DFT results

compound, symmetry, case, method, remark, result
cubic Cu, #225, "Ga impurity on the (111) surface, unreconstructed stepped (332) slab, type-B close-packed step edge with a triangular microfacet, terraces 11.7 Å across, 7.6 Å of step per Ga atom", r2SCAN+rVV10 on rescaled PBEsol geometries, this method missed its lab check; sensitive to the k-mesh, "energy gain on moving from the preferred terrace site to the preferred step site (positive if more stable at the step) 0.07 eV; step energy change Δβ per unit length (Ga moved from terrace to step) -9 meV/Å; log₁₀ of the step/terrace Boltzmann population ratio per site at 25 °C (lowest-energy site of each, dilute limit) 1.2; log₁₀ of the step/terrace Boltzmann population ratio per site at 200 °C (lowest-energy site of each, dilute limit) 0.8; log₁₀ of the step/terrace Boltzmann population ratio per site at 400 °C (lowest-energy site of each, dilute limit) 0.5"
cubic Ir, #225, "Co impurity on the (111) surface, unreconstructed stepped (332) slab, type-B close-packed step edge with a triangular microfacet, terraces 12.5 Å across, 8.1 Å of step per Co atom", r2SCAN+rVV10 on rescaled PBEsol geometries, "this method missed its lab check; a single point with large forces left, so relaxing it would change the energy", "energy gain on moving from the preferred terrace site to the preferred step site (positive if more stable at the step) 0.43 eV; step energy change Δβ per unit length (Co moved from terrace to step) -52 meV/Å; log₁₀ of the step/terrace Boltzmann population ratio per site at 25 °C (lowest-energy site of each, dilute limit) 7.2; log₁₀ of the step/terrace Boltzmann population ratio per site at 200 °C (lowest-energy site of each, dilute limit) 4.6; log₁₀ of the step/terrace Boltzmann population ratio per site at 400 °C (lowest-energy site of each, dilute limit) 3.2"